Al(SO4)F (space group #19) by DFT-HSE06 → calculated smallest valence-to-conduction band separation at the same k-point 8.51 eV, ρ_calc 2.90 g/cm³, decomposition energy (negative if stable) 9 meV per atom